Computed values

Q: What does r2SCAN+D3(BJ) give for a Pb_Sn center (next to 6 Se) in HfSnS2Se2 (P3m1) (1/8 substitution)?
A: The lattice constant a is 3.730 Å, the lattice constant c is 24.30 Å, the mean distance from the doped site to its 6 nearest neighbours is 2.754 Å and the change in volume per atom is 0.358 %.